Na4CmO4 (C2/m); r2SCAN; average volume per atom: 15 Å³ per atom
Sc3Ni8Ga (R3m); r2SCAN; average volume per atom: 13 Å³ per atom